Simulation summary

| compound | space group | measured | theory | remark | result |
|---|---|---|---|---|---|
| (001) triclinic H3P7O9 surface | P1, No. 1 | - | r2SCAN meta-GGA | - | surface energy γ 0.01 J/m^2 |
| (110) tetragonal KInTe2 surface | I4/mcm, No. 140 | - | r2SCAN+rVV10 | may be polar | surface energy γ 0.76 J/m^2 |
| (010) orthorhombic Sc5Ge4 surface | Pnma, No. 62 | - | r2SCAN meta-GGA | - | surface energy γ 1.22 J/m^2 |
| orthorhombic silver nickelate (AgNiO2) | Pmmn, No. 59 | - | r2SCAN meta-GGA | - | density 7.60 g/cc; E_coh 4.02 eV/atom; electronic DOS g(E_F) 0.179 per eV per atom |
| monoclinic silicon carbide (SiC) | P21, No. 4 | SiC (4H, P63mc): hole mass = 1 m_e (300 K) | r2SCAN, averaged at 300 K, over all directions | - | avg. m_h* 0.79 m0 |
| triclinic Sr9Ru16O48(O2)2 | P-1, No. 2 | - | HSE06 hybrid DFT | - | computed minimum vertical gap between the valence and conduction bands 1.86 eV |
| monoclinic Li3In5O9 | Cm, No. 8 | - | HSE06 hybrid DFT | - | computed energy gap 3.04 eV |
| rhombohedral Hf12AgC8S8 | R-3m, No. 166 | - | r2SCAN meta-GGA | - | mean atomic volume 16.4 Å3/atom |